We ran r2SCAN+rVV10 on Si2H6 adsorbed on the α-cristobalite SiO2 (101) surface (4.9 single silanols nm⁻²) (coverage 0.61 per nm², intact) (remark: this method missed its lab check) and found that its energy of adsorption, negative when adsorption is favorable is -0.35 eV.

When SiH2Cl2 adsorbed on Si(100)-(2×1), with one Cl on each dimer atom (coverage 0.85 per nm², intact) is calculated with HSE06-D3//r2SCAN+rVV10 (remark: not checked against measurements), the energy of adsorption, negative when adsorption is favorable is -0.31 eV.

When Mn(EtCp)2 adsorbed on hydroxylated α-Al2O3(0001), with 15.3 bridging OH per nm² (coverage 0.73 per nm², intact) is calculated with r2SCAN+rVV10 (remark: not checked against measurements), the energy of adsorption, negative when adsorption is favorable is -1.03 eV.